Simulation summary

According to r²SCAN, nitrogen-doped ZnSe containing 38 mol% ZnS, with a dopant concentration of 10^15.6 cm⁻³, after growth in 10^0 bar of hydrogen at 600 °C and anion share 0.35 followed by annealing at 600 °C (remark: hydrogen from H2 or its compound with the anion, whichever gives it the lower chemical potential) has a log10 of the hole concentration in cm⁻³ of 15.59 and a supersaturation of the dopant of -0.165 eV.